DFT-r2SCAN predicts that Ba4PdIn3 (Pmm2, No. 25) has a Pd magnetic moment of 0.05 μB.
r²SCAN+rVV10 predicts that Ba2ThUS6 (P2_1/c, No. 14) has a U magnetic moment of 1.90 μB.
r²SCAN+U+rVV10 predicts that KMgVCl6 (C2/c) has a V magnetic moment of 1.75 μB.
r²SCAN+rVV10 predicts that C12H20N14Ni (P-1, No. 2) has a Ni magnetic moment of 1.60 μB.
DFT-r2SCAN gives Ti2CrAu (P4/mmm) a Ti magnetic moment of -0.45 μB and a Cr magnetic moment of 1.22 μB.
r²SCAN+U+rVV10 gives V3SeI7 (P1) a Se magnetic moment of -0.11 μB.
DFT-r2SCAN predicts that MnTi4S8 (C2/m, No. 12) has a Mn magnetic moment of 4.06 μB.
DFT-r2SCAN predicts that NaCeOsH6 (F-43m) has a Ce magnetic moment of 0.95 μB.
r²SCAN+U+rVV10 predicts that KTl2CrBr6 (R-3) has a Cr magnetic moment of 2.89 μB.
DFT-r2SCAN gives Zr5CoSn3 (P6_3/mcm, No. 193) a Co magnetic moment of 1.60 μB and a Sn magnetic moment of 0.03 μB.
DFT-r2SCAN gives K4IO6 (R-3c) an O magnetic moment of 0.15 μB.
DFT-r2SCAN gives Zr4Fe2In5 (P2/m, No. 10) a Fe magnetic moment of 1.72 μB.